HexSH adsorbed on Ru(0001), with a quarter layer of O in hcp hollows (2×2), coverage 0.99 per nm², intact by r²SCAN+rVV10 -> shortest S(adsorbate)-Ru(surface) bond length 2.40 Å, shortest H(adsorbate)-Ru(surface) bond length 2.04 Å, min. d(H···O), H-bond with the adsorbed molecule's S-H as the donor 2.21 Å, largest-magnitude change in C-H bond length on adsorption (signed) 0.030 Å, largest-magnitude change in S-C bond length on adsorption (signed) 0.011 Å
H2S on the bare RuAl(110) surface, adsorbed without dissociation, 1.00/nm² by r²SCAN+rVV10 (remark: at best metastable, as a reacted form is lower in r2SCAN+rVV10) -> shortest S(adsorbate)-Ru(surface) bond length 2.31 Å, largest-magnitude change in S-H bond length on adsorption (signed) 0.022 Å